At the r²SCAN+rVV10 level, V(110) on top of Tc(10-10), lattice match 3 shows a work of separation of 5.85 J/m², a shortest distance across of 2.42 Å and a contact potential of 0.508 eV.

At the r²SCAN+rVV10 level, BaAu2O4(112) on top of Ag2SiO3(001) shows a work of separation of 2.03 J/m², a shortest distance across of 2.07 Å and an interface dipole of 0.369 eV.

According to r²SCAN+rVV10, TiN(100) on top of InN(11-20) (remark: this method failed a lab check: work of separation) has a work of separation of 2.12 J/m².

According to r²SCAN+rVV10, Pm-3m LaMg(100) on P63/mmc Ti2AlN(0001) has a work of separation of 2.56 J/m², a shortest distance across of 2.85 Å and a contact potential of -2.32 eV.

According to r²SCAN+rVV10, YBO3(100) on top of MgH2(110) has a work of separation of 1.32 J/m², a shortest distance across of 2.01 Å and an interface dipole of -2.11 eV.

At the r²SCAN+rVV10 level, BeTe(110) on top of AlInP2(112) [zincblende (110)] shows a work of separation of 1.57 J/m², a shortest distance across of 2.14 Å and an interface dipole of 0.00654 eV.

At the r²SCAN+rVV10 level, Pm-3m TlBr(110) on P63mc ZnO(11-20) shows a work of separation of 0.564 J/m², a shortest distance across of 2.53 Å and an interface dipole of -0.783 eV.

According to r²SCAN+rVV10, ZnTe(110) on top of SrCaSi(100) has a work of separation of 1.23 J/m², a shortest distance across of 2.29 Å and an interface dipole of 2.41 eV.

According to r²SCAN+rVV10, Fm-3m Rb2S(111) on P63/mmc WSe2(0001) has a work of separation of 0.254 J/m², a shortest distance across of 3.60 Å and an interface dipole of -1.03 eV.

According to r²SCAN+rVV10, P6/mmm YGa2(0001) on I-42m Zr3GeO8(001) (remark: this method failed a lab check: work of separation) has a work of separation of 2.15 J/m².

According to r²SCAN+rVV10, P-3m1 HfS2(0001) on Fm-3m SrS(100) has a work of separation of 0.359 J/m², a shortest distance across of 3.39 Å and an interface dipole of 0.572 eV.

At the r²SCAN+rVV10 level, LaMg(100) on top of Cu(100), lattice match 4 shows a work of separation of 2.32 J/m², a shortest distance across of 2.63 Å and a contact potential of -2.01 eV.